According to the Wannier-Mott model (on r²SCAN's masses and permittivity), the silver magnesium gallium selenide AgMg2GaSe4 (Pmn21) (remark: by the Wannier-Mott model) has a calculated binding energy of the exciton that the optical gap counts of 0.06 eV.
At the the Wannier-Mott model (on r²SCAN's masses and permittivity) level, the lithium thulium hafnium selenide LiTmHfSe4 (P4122) (remark: by the Wannier-Mott model; 4f levels left out) shows a calculated binding energy of the exciton that the optical gap counts of 0.07 eV.
According to the Wannier-Mott model (on r²SCAN's masses and permittivity), Se4Te2W3 (Cm) (remark: by the Wannier-Mott model) has a calculated binding energy of the exciton that the optical gap counts of 0.05 eV.